Simulation summary

At the r2SCAN level, an O atom (bonded to 4 Zn; 3.25 Å from the defect) at an O vacancy with one H 2.6 Å away (charge -1; as H on metal; the missing O was bonded to 2 In and 2 Zn; the metals nearest to the vacant site are In at 1.6 Å, In at 1.9 Å, Zn at 2.6 Å, Zn at 2.7 Å and Zn at 2.9 Å) in non-crystalline In–Ga–Zn oxide with [In]:[Ga]:[Zn] = 5:1:6 (remark: not checked against measurements; a learned potential made the glass; it may ionize in a larger cell; metals trap two of the electrons, and in HSE06 such forms are almost never as stable as charge +1; without the cell's charged background, about 0.2 eV higher per unit of positive charge; with the core hole its sign may differ) shows an initial-state O 1s binding-energy shift (relative to its element's mean in the defect-free film) of -0.40 eV and an initial-state O 1s binding-energy shift (relative to the same atom without the defect) of -0.02 eV.
According to r2SCAN, an O atom (bonded to 3 Ga; 3.05 Å from the defect) at an O vacancy holding two H (charge +2; as one H on metal and a hydroxyl; the missing O was bonded to 3 Ga; nearest metals Ga at 1.8 Å, Ga at 1.9 Å, Ga at 2.3 Å, Ga at 3.0 Å and Ga at 3.7 Å) in a-Ga2O3 (remark: not checked against measurements; a learned potential made the glass; without the cell's charged background, about 0.2 eV higher per unit of positive charge; with the core hole its sign may differ) has an initial-state O 1s binding-energy shift (relative to its element's mean in the defect-free film) of 0.88 eV and an initial-state O 1s binding-energy shift (relative to the same atom without the defect) of 0.27 eV.
According to spin-polarized r2SCAN+rVV10 on geometries relaxed without spin, a shorted capacitor of wurtzite Al0.67Sc0.33N (0001) between Pt(111) electrodes (8 cation planes thick, ordered alloy with zigzag chains of the rarer cation, fcc Pt strained to fit the film, single domain, with 1/3 O added for each outermost cation at its top interface, polarized toward the top interface) (remark: not checked against measurements; an interface reacted; includes any change in the interface's reconstruction) has an energy change from the stoichiometric interface (relative to O2 at 0 K, uncorrected) of -3.10 eV per O added.
According to PBEsol on r2SCAN+rVV10 geometries, a free-standing fluorite-type CeO2 (Fm-3m) nanosheet with (111) faces and 6 cation layers (1×2 cell, bare, 2 La_Ce + 1 V_O per 102 Å² cell, dopants in the second cation layer) (remark: the same calculation in r2SCAN+rVV10 missed its lab check) has a segregation energy from the film's middle (negative if favorable) of -0.187 eV per La.
At the r2SCAN-D4/SMD//B3LYP-D4 level, F⁻-mediated splitting of GeH2(SiH3)-SiH3 (SiGe model cluster) at its Ge–Si bond under aqueous conditions (direct mechanism with no adduct intermediate, 4 additional explicit waters, etchant concentration 1 mol/L) (remark: this method missed its lab check; the change with temperature is unreliable; ωB97M-V's barriers for Ge and SiGe are far above those from measured etch rates) shows a log10 of the Eyring rate per bond in s⁻¹ (80 °C, 1 mol/L of etchant) of -14.0.
According to CCSD(T)//ωB97X-D3(BJ), the gas-phase dissociative electron attachment e⁻ + SeCl(OtBu) → SeCl + OtBu⁻ (remark: not checked against measurements) has a thermochemical threshold energy at 0 K of 0.61 eV.
At the harmonic transition-state theory on rev-vdW-DF2 level, *(CH3)3CNH2 → *CH3C(CH2)(CH3)NH2 + *H on PF3*-precovered Ir(111), 2.9 PF3* nm⁻² (supercell area of 1.03 nm²) (remark: this method missed its lab check on clean surfaces' barriers; may be too fast, as any rise to the separated fragments isn't counted) shows a log10 of the forward rate constant in s⁻¹ (200 °C) of 4.4, a log10 of the forward rate constant in s⁻¹ (300 °C) of 5.8 and a log10 of the forward rate constant in s⁻¹ (400 °C) of 6.7.
According to r2SCAN on r2SCAN+rVV10 geometries, a Sb atom (in C2H7NOSb; bonded to O and N, and to O of the surface) of the adsorbed product of the step O-Sb(NMe2)2* + H2O → O-Sb(NMe2)(OH)* + HNMe2 (earlier: Sb(NMe2)3 binds at O-H and loses NMe2 as HNMe2) on α-cristobalite SiO2(101) surface with 4.9 single silanol groups per nm² (coverage 0.61 × 10¹⁴ cm⁻²) (remark: the product may have lower forms) has a Bader charge of Sb (ground state) of 1.82 e.
At the r2SCAN+rVV10 level, a parallel-plate capacitor of wurtzite-type Al0.86B0.14N(0001) with both W(111) plates grounded (8 cation planes thick, ordered alloy with zigzag chains of the rarer cation, bcc W strained to fit the film, abrupt single-domain model, planes counted from the interface that the polarization points away from) (remark: not checked against measurements) shows a density of states at the Fermi level in cation plane 7 of 0.0041 per eV per cation and a density of states at the Fermi level in cation plane 8 of 0.033 per eV per cation.
At the HSE06 ΔSCF on r2SCAN geometries level, an In atom (neighbours O at 2.09, 2.15, 2.18, 2.20, 2.23 and 2.30 Å; nearest metal Ga at 3.01 Å; 2.77 Å from the defect) at interstitial H (charge +1; as a hydroxyl; nearest metals Ga at 2.5 Å, Ga at 2.5 Å, In at 2.8 Å, In at 2.8 Å and Ga at 3.2 Å) in a-InGaZnO4 (remark: not checked against measurements; a learned potential made the glass; includes a lasting rearrangement of the glass; without the cell's charged background, about 0.2 eV higher per unit of positive charge) shows a core-level In 3d binding-energy shift (relative to its element's mean in the defect-free film) of -0.19 eV.
According to transition-state theory on HSE06-D3(BJ)//r2SCAN+rVV10 with a ωB97M-V cluster correction, the etch step (*GeH)(*Si)2Si(OH) + HF(g) → (*GeH)(*Si)2SiF + H2O(g) (HF replacing OH) on Si0.5Ge0.5(100), with OH on each dimer's Si and H on its Ge, on alternate sides of the row (at the Si that starts bonded to O at 1.66, Si at 2.35, Si at 2.36 and Ge at 2.47 Å, whose 1.66 Å bond breaks, 1.22 nm² cell) (remark: r2SCAN+rVV10 missed its lab check on barriers; one random arrangement of the alloy) has a log10 of the rate of crossing the barrier in s⁻¹ (from the gas at 1 Torr, per free site, 25 °C) of -7.5, a log10 of the rate of crossing the barrier in s⁻¹ (from the gas at 1 Torr, per free site, 250 °C) of -3.3, a log10 of the rate of crossing the barrier in s⁻¹ (from the gas at 1 Torr, per free site, 600 °C) of -1.1, a log10 of the rate constant of crossing the barrier in s⁻¹ (from the adsorbed state, 25 °C) of -7.4, a log10 of the rate constant of crossing the barrier in s⁻¹ (from the adsorbed state, 250 °C) of 0.9 and a log10 of the rate constant of crossing the barrier in s⁻¹ (from the adsorbed state, 600 °C) of 5.3.
At the r2SCAN level, migration of the osmium interstitial in TiC (Fm-3m) shows a Bader charge of Os (in the lowest state) of -0.48 e, a magnetic moment of Os (in the lowest state) of 0 μB, a relaxation volume (in the lowest state) of 22.4 Å³, a shortest Os-C distance (in the lowest state) of 2.18 Å and a shortest Os-Ti distance (in the lowest state) of 2.25 Å.
At the HISS level, a V_N–2H complex near the Al2O3/Al0.25Ga0.75N(0001) interface (Al2O3/Al0.25Ga0.75N interface 1, gallium-polar (0001) orientation of the Al0.25Ga0.75N, 1.5 Å into the Al0.25Ga0.75N) (remark: one site in one model; the defect moves or rebonds away from this site; includes a wider rearrangement of the stack; a lower state of another sort isn't counted; an unsure charge correction; the passivant doesn't stay bonded at the defect; its depth differs with its charge; not checked against measurements) shows a binding energy (positive if bound) relative to 2 free H atoms (Fermi level at the VBM of Al0.25Ga0.75N) of 8.28 eV.
According to r2SCAN+rVV10, the band of the symmetric Ru-N stretch of N bonded to two C and two Ru (mixed with the motion of the slab's own bonds; one mode per cell) at the reacting site before the step SiMe3* → SiMe2* + Me* (earlier: SiMe3(NMe2) dissociates at its bond to NMe2) on bare Ru(0001) (1.0 nm² cell) has a mean length of the stretching bonds of 2.152 Å, a Cartesian force constant between the bond's two atoms (along the bond) of 4.8 eV/Å² and a share of the named motion in the band of 44 %.
According to r2SCAN ΔSCF on r2SCAN+rVV10 geometries, a surface Hf atom (bonded to 4 O and 2 H; 0.8 Å below the adsorbate-free surface's top heavy atom) beside reacted SiHMe3 (split into C3H9Si (on Hf and O) and H (on Hf)) on bare monoclinic HfO2(001) (coverage 0.95 per nm²) (remark: its lab check passed, but had no case like this; the surface is metastable, as it has a lower form; other products may be lower; less sure for a transition metal in a compound) has a core-level Hf 4f7/2 binding-energy shift (relative to the substrate's own line) of -0.02 eV, an initial-state part of the Hf 4f7/2 shift (relative to the substrate's own line) of -0.12 eV and a final-state (screening) part of the Hf 4f7/2 shift (relative to the substrate's own line) of 0.10 eV.
According to r2SCAN ΔSCF, a Ga atom (neighbours O at 1.82, 1.82, 1.84 and 1.89 Å; nearest metal Ga at 3.15 Å) in amorphous ternary oxide containing indium and gallium in a mole ratio of 1 to 5 (no defects, quench #6) (remark: not checked against measurements; a learned potential made the glass) has a core-level Ga 2p binding-energy shift (relative to its element's mean in the defect-free film) of 0.12 eV.